α-cristobalite SiO2(101) with 4.9 single silanols per nm², band of the Si-O stretch of OH bonded to Hf and Si (one mode per cell) at the reacting site after the step O-HfBr3* + H → O-HfBr2* + HBr (earlier: HfBr4 binds at O-H and loses Br as HBr), 1.6 nm² cell by PBEsol (remark: such values missed their lab check in r2SCAN+rVV10; the product may have lower forms; less sure, as it couples to atoms that were held) → harm. freq. 783 1/cm
adsorbate-free Mo(110), band of the skeletal bend at CH bonded to two C and two Mo (the lower in wavenumber of 2 such; 2 modes per cell) at the reacting site before the step C5H5* → C5H4* + H* (earlier: Cp is adsorbed alone), lateral cell size 1.1 nm² by r2SCAN+rVV10 (remark: such values missed their lab check in r2SCAN+rVV10) → intensity-weighted mean harmonic frequency 564 1/cm, harmonic frequency of the deuterated isotopologue (D replacing H) 495 1/cm
wurtzite GaN (P63mc), As on N's site next to B on Ga's site, charge +2, C1 symmetry, local vibrational mode: the highest of 8 by HSE06 at r2SCAN's lattice → harm. freq. 950 1/cm
NH₂/NH-terminated β-Si₃N₄(0001) (6.0 NH₂ nm⁻², 6.0 NH nm⁻²), gain peak (mostly the symmetric N-H stretch of hydrogen-bonded NH2 bonded to Ru and Si) in the infrared difference spectrum (after less before, reacting groups only, field normal to the surface, 20 cm-1 line width) of the step Ru(dmbd)(CO)3 → Ru(dmbd)(CO)2* + CO (dmbd = 2,3-dimethylbutadiene), lateral cell size 1.5 nm² by r2SCAN+rVV10 (remark: such values missed their lab check in r2SCAN+rVV10; the product may have lower forms) → harm. freq. 3373 1/cm
a-InGaZnO₄ terminated by OH at an areal density of 6.9 nm⁻², band of the Si-O stretch of OH bonded to Si (mixed with the bend of OH bonded to Ga and In; bend of OH bonded to two Zn; one mode per cell) at the reacting site after the step O-SiH3* + H2O → O-SiH2(OH)* + H2 (earlier: SiH3(NiPr2) binds at O-H and loses NiPr2 as HNiPr2), lateral cell size 1.2 nm² by r2SCAN+rVV10 (remark: such values missed their lab check in r2SCAN+rVV10; one small patch, and a learned potential made the glass; the product may have lower forms) → harm. freq. 906 1/cm
Si(100)-(2×1), with one NH2 and one H on each dimer, and every NH2 on the same side of the row, band of the symmetric C-H stretch of CH3 bonded to N (3 modes per cell) at the reacting site after the step N-H* + Hf(NEtMe)4 → N-Hf(NEtMe)3* + HNEtMe, 1.2 nm² cell by r2SCAN+rVV10 (remark: the product may have lower forms) → intensity-weighted mean harmonic frequency 2928 1/cm, ν_anh (Morse estimate) 2792 1/cm, harmonic frequency of the deuterated isotopologue (D replacing H) 2103 1/cm
adsorbate-free Ru(0001), band of the up-and-down vibration of H bonded to three Ru (one mode per cell) at the reacting site after the step Pt(MeCp)Me3 → C9H15Pt* + H* (Pt(MeCp)Me3 dissociates at a C-H bond of the ring's methyl), lateral cell size 1.0 nm² by r2SCAN+rVV10 (remark: such values missed their lab check in r2SCAN+rVV10; the product may have lower forms) → harm. freq. 1106 1/cm, harmonic frequency of the deuterated isotopologue (D replacing H) 782 1/cm